Calculations on Ba2HfNbO6 (P4/mmm, #123) with MACE-MPA-0 (machine-learned potential) yield an incompressibility of 155 GPa.

Calculations on ordered PdGe$_{0.25}$Si$_{0.75}$ (Pm) with PET-OMat-S (machine-learned potential) yield an incompressibility of 137 GPa.